Computed values

With DFT-r2SCAN, we obtain for the (010) surface of SnGe2SeTe2 (Cm) (8.3 Å film) an ionization energy of 4.6 eV.
With HSE12, we obtain for a (001)-oriented film of CsLiPbSe2 (about 10 Å thick (on the ordered crystal's own axes), with Tl for the outermost Cs) an ionization energy of 5.1 eV.
Calculations on the (010) surface plane of SrWO4 (P2/c, monoclinic) (17.3 Å film) with DFT-HSE06 yield an ionization energy of 8.1 eV.
Calculations on the (0001) surface plane of SrAg2S2 (P-3m1, trigonal) (20.7 Å film) with DFT-HSE06 yield an ionization energy of 5.1 eV.
Calculations on the (110) surface plane of Bi2Si2O7 (C2/m, monoclinic) (16.7 Å film) with DFT-r2SCAN yield an ionization energy of 6.4 eV.
Calculations on the (010) surface plane of Be2Zn3SSe4 (Cm, monoclinic) (7.6 Å film) with DFT-HSE06 yield an ionization energy of 6.5 eV.
With DFT-r2SCAN, we obtain for the (001) surface plane of Tl2ReCl2Br4 (C2/m, monoclinic) (17.7 Å film) (remark: not the ground state) an ionization energy of 6.1 eV.
With DFT (LDA), we obtain for the (110) surface plane of Na2LiRhH6 (Fm-3m, cubic) (7.6 Å film) an ionization energy of 5.6 eV.
With TASK, we obtain for the (11-20) surface plane of CaAl2Si2-type BaMg2As2 (P-3m1, trigonal) (13.4 Å film) an ionization energy of 4.1 eV.
With DFT-r2SCAN, we obtain for the (110) surface plane of Pb3Sn2SeTe4 (I4/mmm, tetragonal) (6.3 Å film) an ionization energy of 4.2 eV.
With TASK, we obtain for the (11-20) surface plane of Ca3SeC3 (P-6m2, hexagonal) (6.1 Å film) an ionization energy of 2.9 eV.
Calculations on the (001) surface of Rb2CdF4 (I4/mmm) (13.8 Å film) with TASK yield an ionization energy of 5.8 eV.
Calculations on the (010) surface plane of alpha-RhBi2 (6.8 Å film) with DFT-HSE06 yield an ionization energy of 4.2 eV.
With DFT-HSE06, we obtain for the (010) surface plane of orthorhombic AgInSe2 (12.8 Å film) an ionization energy of 6.1 eV.
Calculations on a freestanding sheet of SbSeCl (R-3m, rhombohedral) (5 layers) with r2SCAN+D3(BJ) (remark: doubtful) yield an ionization energy of 6.4 eV.
With SG4, we obtain for the (11-20) surface of Pb2CdSnSe4 (R3m) (10.5 Å film) an ionization energy of 4.6 eV.
Calculations on the (11-20) surface plane of RbNbCl6 (R-3, rhombohedral) (9.4 Å film) with N12-SX yield an ionization energy of 8.4 eV.
Calculations on the (10-11) surface plane of α-quartz GeO2 (13.8 Å film) with DFT-HSE06 yield an ionization energy of 8.7 eV.
Calculations on a freestanding sheet of Bi2S2Te (R-3m, rhombohedral) (1 layer) with optB86b-vdW yield an ionization energy of 6.3 eV.
Calculations on a freestanding sheet of Ti2PdS6 (P-1, triclinic) (1 layer) with MS-B86bl yield an ionization energy of 5.5 eV.
Calculations on the (100) surface plane of CdSbP (C2, monoclinic) (8.8 Å film) with DFT-HSE06 yield an ionization energy of 5.2 eV.
Calculations on a sheet of InGeTe3 (R-3) (1 layer) with r2SCAN+D3(BJ) yield an ionization energy of 5.5 eV.
With DFT-HSE06, we obtain for the (10-10) surface plane of rhombohedral NaN3 (10.5 Å film) an ionization energy of 4.9 eV.
With HISS, we obtain for a freestanding sheet of AsP (P3m1, trigonal) (4 layers) (remark: doubtful: this k-mesh is coarse for a metal) an ionization energy of 6.1 eV.